Zr5Ru4Zn in P4/mmm by r2SCAN → product of resistivity and electron mean free path along the least favourable axis 68.4 ×10⁻¹⁶ Ω m²